Calculated properties

YBiSbO4Br (I4/mmm) (+1.5% biaxial strain in the (001) plane) was studied in PET-OMat-S (machine-learned potential), where its mean atomic volume equals 17.6 Å3/atom.